DFT results

Q: What does rev-vdW-DF2//r²SCAN+rVV10 give for the etch step *Ga + *OH + HF(g) + H2O(g) → *Ga-F + H2O(g) + H2O(g) (HF turning OH into H2O, with H2O as the proton's relay, with its F going to Ga) on amorphous InGaZnO4 slab with an areal density of 6.9 OH per nm² (1.16 nm² supercell) (remark: not checked against measurements; no saddle was found; one patch of a glass that a learned potential made; the barrier from the intact adsorbed state is unknown; the surface is metastable, as it has a lower form)?
A: The overall barrier (largest rise from any state to a later one, desorption included) is 1.23 eV.

Task: estimate the r²SCAN on r²SCAN+rVV10 geometries result for a Mo atom (bonded to 2 O and 2 Cl, and to 2 O of the surface) of intact adsorbed MoO2Cl2 on hydroxylated m-HfO2(-111) slab with 2.3 singly coordinated and 2.3 bridge-bonded OH groups per nm² of surface (areal coverage of 0.76 per square nanometer).
Answer: Bader charge of Mo (ground state) 2.60 e

Task: estimate the transition-state theory on r²SCAN+rVV10 (no better than guessing on published processes) result for the initial uptake of RuO4 with no inhibitor on (100)-oriented Si substrate (2×1, every dimer atom bonded to one H) relative to an amorphous SiO2 substrate (4.1 OH/nm²) (gas-phase precursor at a pressure of 10 Pa) (remark: this method missed its lab check on sticking probabilities; first steps on ideal surfaces, not a film's selectivity; one patch of a glass that a learned potential made; the limits are for a further step that takes 1 s or no time; the slab has a lower form; this approach missed its lab check on selectivity; uptake on H-terminated Si may be too high).
Answer: lower limit of log10 of the uptake rate on H-terminated Si over that on SiO2 (150 °C) 11.3, lower limit of log10 of the uptake rate on H-terminated Si over that on SiO2 (250 °C) 10.0, lower limit of log10 of the uptake rate on H-terminated Si over that on SiO2 (350 °C) 9.1, upper limit of log10 of the uptake rate on H-terminated Si over that on SiO2 (150 °C) 23.4, upper limit of log10 of the uptake rate on H-terminated Si over that on SiO2 (250 °C) 22.0 and upper limit of log10 of the uptake rate on H-terminated Si over that on SiO2 (350 °C) 21.1

Task: estimate the CCSD(T)//PBE0-D3(BJ) result for the gas-phase reaction Ti(NMe2)2(OiPr)2 → Ti(NMe2)2(OiPr) + OiPr (remark: not checked against measurements).
Answer: bond dissociation enthalpy at 298 K 451.1 kJ/mol

Task: estimate the harmonic transition-state theory on r²SCAN+rVV10//rev-vdW-DF2 result for SiHF2(a) → SiHF(a) + F(a) on the Ru(0001) facet (remark: the same calculation in rev-vdW-DF2 missed its lab check on barriers; a bond is so stretched that an adsorbate may be little more than its pieces; further bonds break past the saddle).
Answer: log10 of the backward rate constant in s⁻¹ (300 °C, per site at unit coverages) 9.9

Task: estimate the one-shot HSE06 on r²SCAN+rVV10 orbitals and geometries result for the 8-cation-layer brookite TiO2(100) slab in vacuum (indexed with a = 9.2 Å, b = 5.4 Å, c = 5.1 Å, no adsorbates) (remark: this method missed its lab check; the k-mesh can miss a band edge).
Answer: ionisation energy (from the bulk band edge, mean of both faces) 8.70 eV

Task: estimate the RPBE on rescaled rev-vdW-DF2 geometries result for atomic H on the Ni-terminated δ-Ni2Si(100) surface (axes b < a < c, 1.9 H atoms/nm², most stable site) (remark: the same calculation in rev-vdW-DF2 missed its lab check on pure metals; the clean slab may be magnetic).
Answer: adsorption energy (H taken from gaseous ½ H2, negative if exothermic) -0.16 eV

Task: estimate the r2SCAN meta-GGA result for an O atom (bonded to 3 In and 1 Ga; 2.86 Å from the defect) at an O vacancy holding one H (charge -1; as H on metal; the missing O was bonded to 3 Ga; nearest metals In at 1.6 Å, Zn at 1.7 Å, In at 2.6 Å, Ga at 2.7 Å and Zn at 3.9 Å) in In-Ga-Zn oxide (amorphous, 1:2:1 metal atomic ratio) (remark: such values missed their lab check; a learned potential made the glass; metals trap two of the electrons, and in HSE06 such forms are almost never as stable as charge +1; the sign means little, as η is near 1).
Answer: quadrupole coupling C_Q of ¹⁷O -2.48 MHz and field-gradient asymmetry η 0.99

Q: What does r2SCAN meta-GGA give for an O atom (bonded to 2 Ga and 1 Zn; 2.44 Å from the defect) at interstitial H (charge -1; as H on metal; nearest metals Ga at 1.7 Å, Zn at 1.8 Å, Ga at 2.2 Å, Ga at 2.6 Å and In at 3.5 Å) in In-Ga-Zn oxide (amorphous, 1:3:6 metal atomic ratio) (remark: such values missed their lab check; a learned potential made the glass; usually not the lowest form at this charge; the sign means little, as η is near 1)?
A: The quadrupole coupling C_Q of ¹⁷O is 4.39 MHz and the field-gradient asymmetry η is 0.94.

Q: What does rev-vdW-DF2//r²SCAN+rVV10 give for the etch step (*O)2SiF2 + HF(g) → (*O)SiF3 + *OH (HF breaking the Si-O back bond) on amorphous SiO2 slab with an areal density of 4.1 OH per nm² (reactant-state bonds at one Si centre: r(Si–F) = 1.58/1.58 Å, r(Si–O) = 1.59/1.61 Å, cell area = 1.45 nm²) (remark: r2SCAN+rVV10 missed its lab check on barriers; one patch of a glass that a learned potential made; one site of one small amorphous model; the surface is metastable, as it has a lower form)?
A: The activation barrier (from the adsorbed state) is 0.73 eV, the transition-state energy (relative to the separated reactants) is 0.46 eV, the reverse barrier is 0.71 eV and the overall barrier (largest rise from any state to a later one) is 0.73 eV.

Task: estimate the rev-vdW-DF2 result for an adlayer of atomic Ti on Si/Ti-terminated C54-TiSi2(131) (axes a < b < c) (supercell area of 1.11 nm²) (remark: not checked against measurements; lies above a mixture of thinner and denser layers in rev-vdW-DF2).
Answer: mean formation energy per adsorbate (9.0 per nm², against Ti(s)) 0.21 eV

Q: What does ωB97M-V/SMD//B3LYP-D4 give for the aqueous oxidation of the Ge-Si bond of Ge(SiH3)2F-SiH3 (a cluster model of SiGe) by HO2⁻ (3 further explicit waters, etchant at 1 mol/L, multistep oxidation) (remark: this method missed its lab check; the change with temperature is unreliable; ωB97M-V's barriers for Ge and SiGe are far above those from measured etch rates)?
A: The Gibbs energy barrier at 80 °C (largest rise from the reactants or any minimum reached first, even off the path) is 39.2 kJ/mol and the log10 of the Eyring rate per bond in s⁻¹ (80 °C, 1 mol/L of etchant) is 7.1.